{"compound": "Sc3Pd2Zn3Ga", "space_group": "P-6", "method": "DFT-r2SCAN", "volume [A^3/atom]": 17.2}